Computed values

LDA predicts that a sheet of TiSnTaS6 (R3) (2 layers) (remark: doubtful) has a work function of 5.94 eV.